Calculated properties

## monoclinic HfO2, defect pair of a copper interstitial and lutetium incorporated on the hafnium sublattice, charge -2, atom: Cu with 4 O at 1.96 to 2.38 Å, 4 Hf at 2.55 to 2.79 Å and 1 Lu at 2.60 Å, part of the defect
PBEsol ΔSCF on r2SCAN geometries results
remark: such values missed their lab check, which had only other elements
Cu 2p core-level shift with respect to Cu_Hf in the -3 charge state: 2.02 eV

## AlClI2 adsorbed on Al-terminated D023-ZrAl3(110)
rev-vdW-DF2 results
remark: some starts fell apart, so it may be short-lived
vibrational zero-point energy change accompanying adsorption: 0 eV
q_Bader(ads): -1.24 e
adsorption-induced work function shift Δφ for a surface area of 1.47 nm² per adsorbate: 0.27 eV
highest harmonic vibrational frequency of the adsorbate: 302 cm^-1

## N on O's site with added H near the interface of amorphous HfO2 on amorphous InGaZn4O7, 6.7 Å into the amorphous InGaZn4O7 from interface 1
DFT-r2SCAN results
remark: one site in one model; the passivant doesn't stay bonded at the defect; its depth differs with its charge; this method missed its lab check
O–H interatomic distance, q = +6: 1.013 Å
O-H stretch harmonic vibrational frequency in the +6 charge state: 2744 cm^-1
anharmonic O-H stretch wavenumber, charge state +6: 2207 cm^-1
harmonic O-D stretching-mode wavenumber in the +6 charge state: 1998 cm^-1
anharmonic O–D stretching-mode wavenumber (q = +6): 1720 cm^-1

## Bi substituting for Al at the Σ9 (221)[1-10] symmetric tilt grain boundary in fcc Al, one Bi atom per 0.48 nm² of boundary, pulled along its normal at 0 K with the lateral lattice held, 80-site bicrystal 5.6 Å across at its narrowest with boundaries 14 Å apart, strain counted from the clean bicrystal's length, tension positive
RPBE results
remark: not fully relaxed; a rearranged structure's, as it has already given way in part
stress along the loading direction at 24% strain: 4.8 GPa

## tetragonal TiSrO3 in I4/mcm, iridium incorporated on the titanium sublattice, charge 0, spin 1/2, about C1 symmetry, nucleus: O with 2 Ti at 1.88 to 2.03 Å and 2 Sr at 2.67 to 2.69 Å, 4.44 Å from the atom with the most spin
r2SCAN on HSE06 geometries results
remark: some of the distortion may be the host's own; in a test radical the isotropic part was over 25% off the all-electron value
¹⁷O hyperfine coupling (Axx + Ayy + Azz)/3: -1.48 MHz
anisotropic ¹⁷O hyperfine coupling constant b (A∥ = a + 2b): -1.57 MHz

## rutile GeO2 in P42/mnm, defect pair of a hydrogen interstitial and nitrogen incorporated on the oxygen sublattice, charge 0, Cs symmetry, local vibrational mode: the highest of 3, mainly a stretch of N-H
DFT-r2SCAN results
fraction of the mode's kinetic energy localized on the defect's H atom: 0.94
fraction of the mode's kinetic energy localized on the defect's N atom: 0.06
inclination to the c axis of the motion of the hydrogen atom in the defect: 90 °

## Ni2Si in Pnma, Sc dissolved, chemical potentials bounded by the elemental phases or spontaneous vacancy formation, competing compounds not considered
optB86b-vdW on r2SCAN geometries results
remark: the same calculation in r2SCAN missed its lab check
Ni-rich equilibrium activation enthalpy of diffusion via V_Ni, with its most stable site as the zero of energy: 4.17 eV
activation energy for Ni-vacancy-mediated diffusion at equilibrium under Si-rich conditions, referenced to the most stable site: 1.86 eV

## ALD surface step Ir(CH2CHCH2)(CO)3* + O* → Ir(CH2CHCH)(CO)3* + OH* on Ir(111) with 7.4 nm⁻² of preadsorbed O, supercell area of 1.61 nm²
RPBE//rev-vdW-DF2 results
remark: the barrier may be far too high, as the path may not begin at the reactant's lowest pose; the clean surface was searched harder than the layer; the clean surface's cell may differ in width; it binds differently on the clean surface
ETS(covered) − ETS(clean), both relative to the gas phase: 2.46 eV

## Ru2Al3 in I4/mmm, Ta migration by the vacancy mechanism, on Al's site, paired with a vacancy of Al
optB86b-vdW on r2SCAN geometries results
remark: not checked against measurements; a lower, disordered structure isn't counted; activation energies built on it missed their lab check
activation energy for migration within the (001) plane: 1.40 eV
upper-bound activation energy for migration in three dimensions: 3.81 eV
maximum saddle-point energy of the dopant-moving jumps, with the lowest dopant–vacancy pair as zero: 1.40 eV

## amorphous indium gallium oxide with an atomic In:Ga ratio of 2:1, Ga atom (bonded to 4 O; 2.47 Å from the defect) at an O vacancy holding one H (charge +1; as H on metal; the missing O was bonded to 2 In and 2 Ga; nearest metals Ga at 1.8 Å, Ga at 2.6 Å, In at 2.7 Å, Ga at 3.5 Å and Ga at 3.5 Å)
DFT-r2SCAN results
remark: such values missed their lab check; a learned potential made the glass; includes a lasting rearrangement of the glass
⁷¹Ga C_Q: 24.7 MHz
quadrupole asymmetry parameter η: 0.73

## antimony-doped Zn2SnO4 (P4122) (Sb on 3.12% of Zn sites, 7.7 × 10²⁰ Sb atoms per cm³), periodic supercell, dopant charge state q = 0, site next to 4 O, undoped r2SCAN cell parameters, site point group 2, SOC not included
DFT-r2SCAN results
remark: not checked against measurements; one dopant per cell can't show mixed charge states
number of free electrons per dopant atom: 1

## otherwise hydrogen-covered InN(0001) surface, reaction Ga(C2H5)3(g) + NH2* → NH(Ga(C2H5)2)* + C2H6(g) (exchange with a surface group; the two bonds swap partners) at a surface In atom, θ_H = 0.75 ML, neighbouring In site occupied by H, cell area 1.30 nm²
transition-state theory on RPBE//r2SCAN+rVV10 results
remark: not checked against measurements; a higher saddle may lie on the way; a lower path may exist; the saddle covers only a later part of the step; the surface rearranged as it relaxed
log10 of the rate constant in s⁻¹ from the start of the path at 400 °C: 0.8
log10 of the rate constant in s⁻¹ from the start of the path at 550 °C: 3.1
log10 of the rate constant in s⁻¹ from the start of the path at 700 °C: 4.6

## Au in Fm-3m, Au-site S impurity at the 60° dislocation (b = 1/2⟨110⟩), b = 1/2⟨110⟩, line direction ⟨110⟩, slip plane (111), defect spacing of 8.7 Å along the line
DFT-PBEsol results
nearest-neighbor distance of S in the bulk: 2.54 Å
Lowdin charge of S, bulk: -0.54 e

## α-cristobalite SiO2(101) with OSiMe3 and OH coverages of 2.4 and 2.4 nm⁻², O atom (in a molecule with no bond to the surface; bonded to H and C; donating an H bond to O) of intact adsorbed CF3COOH, areal coverage of 0.61 per square nanometer
PBEsol ΔSCF on r2SCAN+rVV10 geometries results
remark: not checked against measurements; one of several forms of this termination; at best metastable, as a reacted form is lower
O 1s core-electron binding energy shift (ΔCEBE) relative to the O with bonded neighbours H and C in CF3COOH vapour: -2.13 eV

## Be_i in amorphous Ta39Al14N47, optimized from starting points in the largest free-volume pockets, avg. over sites
RPBE on r2SCAN geometries results
remark: not checked against measurements; a learned potential made the glass
dissolution energy relative to bulk Be: 0.45 eV

## GaN, defect pair of a vacant gallium site and iron incorporated on the gallium sublattice, total magnetization (μB): 2 for q = 0, 3 for q = -1
DD-r2SCAN results
remark: the spin is unsure; may be a broken-symmetry spin state; the carrier changes its orbital on the way; from an extrapolated curve; such barriers missed their lab check, and real ones can be far lower
electron capture barrier Eb (classical, CCD, initial charge state q = 0): 0.84 eV

## hydroxylated hexagonal La2O3(0001) with a surface OH concentration of 10.0 × 10¹⁴ cm⁻², N atom (in C6H17HfN2O; bonded to 2 C and Hf; accepting an H bond from O; one of 2 alike) of the adsorbed product of the step O-Hf(NEtMe)3* + H2O → O-Hf(NEtMe)2(OH)* + HNEtMe (earlier: Hf(NEtMe)4 binds at O-H and loses NEtMe as HNEtMe), areal coverage of 0.83 per square nanometer
r2SCAN on r2SCAN+rVV10 geometries results
remark: one of several forms of this termination; the surface is metastable, as it has a lower form; the product may have lower forms; a little less sure, as it converged slowly
q_Bader(N) with the core hole (hole charge included): -1.21 e
increase in the adsorbate's Bader electron population with the core hole (an overestimate of the charge transfer): 0.18

## α-Al2O3, beryllium incorporated on the aluminum sublattice, charge +1, spin 1, about C1 symmetry, nucleus: O with 3 Al at 1.89 to 1.98 Å, with the most spin, mean of 2 alike
DFT-HSE06 results
¹⁷O hyperfine coupling (Axx + Ayy + Azz)/3: -25.9 MHz
anisotropic ¹⁷O hyperfine coupling constant b (A∥ = a + 2b): -59.8 MHz
¹⁷O nuclear quadrupole coupling e²Qq/h: -12.5 MHz
η: 0.19
Voronoi spin population of the atom: 0.775 electrons
integrated s spin density inside the atomic PAW sphere: 0.012 electrons

## ZrO2 in the antipolar Pbca structure, dual-substituted on the cation sublattice with 6.25% Y and 6.25% Nb, +2% biaxial strain relative to the polar phase's (001) plane, lowest-energy orientation for this phase, one Zr28Y2Nb2O64 SQS cell
HSE06 on r2SCAN+rVV10 geometries results
remark: not checked against measurements
theoretical band gap (counting any defect levels): 4.62 eV

## gaseous Ta(SiMe3)F4, name: tetrafluoro(trimethylsilyl)tantalum
G0W0@ωB97X-D3(BJ)//ωB97X-D3(BJ) results
remark: not checked against measurements
electron binding energy of occupied level 1, numbered downward from the highest with degenerate levels taken together: 9.6 eV
electron binding energy of occupied level 2, numbered downward from the highest with degenerate levels taken together: 11.4 eV
electron binding energy of occupied level 3, numbered downward from the highest with degenerate levels taken together: 13.9 eV
electron binding energy of occupied level 4, numbered downward from the highest with degenerate levels taken together: 14.2 eV
electron binding energy of occupied level 5, numbered downward from the highest with degenerate levels taken together: 14.5 eV
electron binding energy of occupied level 6, numbered downward from the highest with degenerate levels taken together: 14.5 eV

## amorphous oxide with a metal composition of In:Ga:Zn = 2:1:3, O atom (of a hydroxyl; neighbours In at 2.16 Å (which has 6 O), In at 2.20 Å (6 O), In at 2.36 Å (6 O); H at 0.975 Å; 0.98 Å from the defect) at interstitial H (charge +1; as a hydroxyl; nearest metals In at 2.5 Å, Zn at 2.6 Å, In at 2.6 Å, Zn at 2.7 Å and Zn at 2.8 Å)
DFT-r2SCAN results
remark: such values missed their lab check; a learned potential made the glass
C_Q (e²qQ/h) of ¹⁷O: -6.01 MHz
quadrupole asymmetry parameter η: 0.64

## near-interfacial P atom occupying one Si site in a stack of SiO2 on the polar planes of 4H-SiC, 2.3 Å into the amorphous SiO2 from interface 2, the C face, (000-1), of 4H-SiC against SiO2, at a site bonded to 1 C + 3 O
HISS results
remark: one site in one model; its depth differs with its charge; the same calculation in HSE06 missed its lab check
thermodynamic charge-state transition energy (+1/-1) measured from the valence band top of 4H-SiC: 3.59 eV

## amorphous Ga2O3, Ga atom (bonded to 5 O at 1.82 to 2.15 Å), defect-free, melt-quenched sample 6
r2SCAN with semicore states results
remark: such values missed their lab check; a learned potential made the glass
⁷¹Ga C_Q: -23.0 MHz

## elementary step COH* + * → CO* + H* on Pt(111)
harmonic transition-state theory on rev-vdW-DF2 results
remark: this method missed its lab check on barriers
base-10 logarithm of the forward reaction rate constant in s⁻¹ at 200 °C: 4.2
base-10 logarithm of the forward reaction rate constant in s⁻¹ at 300 °C: 5.7
base-10 logarithm of the forward reaction rate constant in s⁻¹ at 400 °C: 6.8
base-10 logarithm of the per-site reverse rate constant in s⁻¹ at 300 °C and unit coverages: 0.1

## a Ga vacancy near the interface of HfO2 on GaN(0001), 1.6 Å into the GaN from interface 2, the N face, (000-1), of GaN against HfO2, at a site bonded to 4 N, Fermi level at the VBM of GaN, against α-Ga
DFT-r2SCAN results
remark: one site in one model; includes a wider rearrangement of the stack; not converged with the cell's size; not checked against measurements
E^f (q = -3): 9.12 eV

## Si, sulfur-vacancy complex, charge-state-specific ground-state geometry
DFT-r2SCAN results
lowest principal elastic dipole moment at charge +1 and EF = Ev (positive sign: defect expands the lattice): -21.9 eV
intermediate principal value of the force dipole tensor (elastic dipole, positive for dilation of the crystal) in the +1 charge state, EF at the valence band top: -6.5 eV
highest elastic dipole principal value for the defect with charge +1, Fermi level at the top of the valence band (expansion positive): 2.6 eV

## Ta(CH3)3Cl2* on TaSi2(10-12) (Si-terminated) with 7.9 Cl per nm² pre-adsorbed, supercell area of 1.53 nm²
rev-vdW-DF2 results
remark: the surface itself rearranges; the layer rearranges into a lower form than its reference; may include a further rebuilding of the surface
q_Bader(ads): 0.01 e
work function shift upon adsorption: -0.09 eV
highest harmonic vibrational frequency of the adsorbate: 3033 cm^-1

## amorphous InGaZnO4 cooled from the melt at 3 K/ps, In atom (with a share of the trapped electrons; neighbours O at 2.12, 2.22, 2.27 and 2.33 Å; nearest metal In at 2.86 Å; 1.78 Å from the defect) at an O vacancy holding one H (charge -1; as H on metal; the missing O was bonded to 2 In and 1 Zn; nearest metals In at 1.8 Å, In at 1.9 Å, Zn at 2.2 Å, Ga at 3.3 Å and Zn at 3.5 Å)
DFT-r2SCAN results
remark: not checked against measurements; a learned potential made the glass; it may ionize in a larger cell; metals trap two of the electrons, and in HSE06 such forms are almost never as stable as charge +1; without the cell's charged background, about 0.2 eV higher per unit of positive charge; with the core hole its sign may differ
initial-state ΔBE(In 1s) vs. the In mean in the defect-free film: 0.14 eV
initial-state In 1s core-level shift (CLS) from the same atom's binding energy in the pristine structure: 0.15 eV

## ordered GeSe0.25S0.75 in P-1, nitrogen incorporated on the sulfur sublattice, alloy with ordered site occupancy, 2i crystallographic site with 3 adjacent germanium atoms, 2.44 Å away on average
r2SCAN+rVV10 results
no. of unpaired e⁻ (charge 0): 1
no. of unpaired e⁻ (charge -1): 0.0

## reaction Ti(CH3CH(CH3)O)4(g) + Al(C2H5)3(g) → TiAl(s) + 15/4 CH3CH(CH3)OH(g) + 1/4 CH3CHCH2(g) + 23/8 C2H4(g) + 1/4 CO(g)
rev-vdW-DF2 results
remark: this method missed its lab check, putting depositions too far uphill
electronic energy change of the reaction, ΔE: 6.69 eV
Gibbs free energy of reaction at 200 °C and 1 bar partial pressure of each gas: 2.93 eV
Gibbs free energy of reaction at 300 °C and 1 bar partial pressure of each gas: 2.20 eV
Gibbs free energy of reaction at 400 °C and 1 bar partial pressure of each gas: 1.49 eV

## CH3CH2I* → CH3CHI* + H* on Mo(110) precovered with 1.7 C6H6/nm², supercell area of 1.75 nm²
r2SCAN+rVV10//rev-vdW-DF2 results
remark: the same calculation in rev-vdW-DF2 missed its lab check on clean surfaces' barriers; only an estimate, as no saddle converged; a reactant or product has no intact minimum; further bonds break past the saddle
barrier height from the adsorbed reactant to the transition state: 0.12 eV

## gaseous SiH2(NH2), name: amidodihydridosilicon
G0W0@ωB97X-D3(BJ)//ωB97X-D3(BJ) results
remark: not checked against measurements
electron binding energy of occupied level 1, numbered downward from the highest with degenerate levels taken together: 7.8 eV
electron binding energy of occupied level 2, numbered downward from the highest with degenerate levels taken together: 10.7 eV
electron binding energy of occupied level 3, numbered downward from the highest with degenerate levels taken together: 11.6 eV
electron binding energy of occupied level 4, numbered downward from the highest with degenerate levels taken together: 12.3 eV
electron binding energy of occupied level 5, numbered downward from the highest with degenerate levels taken together: 12.6 eV
electron binding energy of occupied level 6, numbered downward from the highest with degenerate levels taken together: 13.8 eV